Calculations on MgSn2ZnO4 (space group Cmmm) with r2SCAN+rVV10 (remark: doubtful: it includes the strain energy of another functional's geometry) yield an alloy formation enthalpy from the Cmmm parent compounds Mg3ZnO4 and Sn3ZnO4 of 208.5 meV atom⁻¹.